Calculated properties

1. In2Ga6Se7S (space group P3m1, trigonal), Se-site Cl (site 3 of 7), 1 in 21: PBEsol+D3(BJ) (remark: doubtful: it includes the strain energy of another functional's geometry) ΔE_sub 0.61 eV
2. Be2Zn2STe3 (space group P-4m2, tetragonal), Be-site In, 1 in 8: BEEF-vdW ΔE_sub 0.90 eV
3. tetragonal diplatinum silicide, Pt-site Hf, 1 in 16: r2SCAN+SOC (remark: doubtful) ΔE_sub 0.81 eV
4. laitakarite (Bi4Se3), Bi-site Cd (3-fold site), 1 in 16: PET-OMAD-S+D3(BJ) (machine-learned potential) ΔE_sub 0.67 eV